DFT results

4H-SiC, (Cl<sub>C</sub> + Mg<sub>Si</sub>) complex, 4H host, C1-symmetric defect of net charge 0
functional: r2SCAN
mean distance from Mg to 3 C neighbours (for the defect's Mg): 2.019 Å
net spin moment: 1 μB